First-principles data

| Formula | Space group | Case | Functional | Remark | Result |
|---|---|---|---|---|---|
| BaPdAu₂ | R-3m, rhombohedral | - | r²SCAN | - | density of states within about 0.2 eV of the Fermi level 0.509 states/eV per atom; mean Fermi velocity 5.868 10⁵ m/s; Drude plasma energy (mean over directions) 5.179 eV; Drude plasma energy (in the basal plane) 6.063 eV; Drude plasma energy (along c) 2.632 eV; resistivity times mean free path, ρλ (mean over directions) 13.96 10⁻¹⁶ Ω m² |
| CdZnTe₂ | P3m1, trigonal | - | HSE | doubtful | calculated band gap 0.20 eV |
| BiSb₃Se₄Te₂ | Pm, monoclinic | - | rVV10 | - | calculated band gap 0.22 eV |
| NiAs-type ScTe | P63/mmc | -2% uniaxial strain along [1-100] | r²SCAN | - | density of states within about 0.2 eV of the Fermi level 0.764 states/eV per atom; mean Fermi velocity 3.117 10⁵ m/s; uniaxial stress, positive in tension -1.436 GPa |